{"compound": "Si on C's site near the interface of Al2O3 on 4H-SiC(0001)", "system": "5.8 Å into the 4H-SiC from interface 2, the C face, (000-1), of 4H-SiC against Al2O3, at a site bonded to 4 Si, Fermi level at the VBM of 4H-SiC, against Si and graphite", "method": "r²SCAN", "remark": "one site in one model; not checked against measurements", "defect formation energy E_f for q = +2 [eV]": 4.24, "defect formation energy E_f for q = +1 [eV]": 3.94, "defect formation energy E_f for q = 0 [eV]": 4.05}